DFT results

1. RbPuNbO6 in C2: r2SCAN effective density of valence states at 300 K 8.3e+20 per cm³, distance to the next valence band of its spin 0.31 eV, distance to the valence top of the other spin 0.72 eV
2. CuC₁₀N₂H₆Br₆ in No. 2: r2SCAN+rVV10 effective density of valence states at 300 K 7.6e+20 per cm³, distance to the next valence band of its spin 0.50 eV, distance to the valence top of the other spin 0.52 eV
3. NaAmNb4O12 in I4/mmm: r2SCAN effective density of valence states at 300 K 4e+20 per cm³, distance to the next valence band of its spin 0.00 eV, distance to the valence top of the other spin 1.11 eV
4. AgLiPu₂S₄ in No. 10: r2SCAN effective density of valence states at 300 K 1.7e+19 per cm³, distance to the next valence band of its spin 0.13 eV, distance to the valence top of the other spin 1.13 eV
5. Cl₄V in No. 2: r2SCAN+U+rVV10 effective density of valence states at 300 K 2.2e+20 per cm³, distance to the next valence band of its spin 0.00 eV, distance to the valence top of the other spin 1.69 eV
6. RbNiAsF6 in P3: r2SCAN+U effective density of valence states at 300 K 1.2e+21 per cm³, distance to the next valence band of its spin 0.79 eV, distance to the valence top of the other spin 0.11 eV
7. CmTeCl in No. 129: r2SCAN+rVV10 effective density of valence states at 300 K 1.6e+19 per cm³, distance to the next valence band of its spin 0.00 eV, distance to the valence top of the other spin 0.38 eV
8. Br₇FeTe in No. 1: r2SCAN+U+rVV10 effective density of valence states at 300 K 2.4e+20 per cm³, distance to the next valence band of its spin 0.01 eV, distance to the valence top of the other spin 0.04 eV